Simulation summary

* a-SiO$_{2}$ slab with 4.1 surface OH per nm², ZrCl4 adsorbed on a full inhibitor layer of (dimethylamino)trimethylsilane (bound by SiMe3(NMe2) + H* → SiC3H9* + C2H7N; 2.8 per nm²), surface cell area 1.45 nm²: r2SCAN+rVV10 (remark: not checked against measurements; one patch of a glass that a learned potential made; the slab has a lower form) molecular ΔE$_{ads}$ (negative for binding) -0.56 eV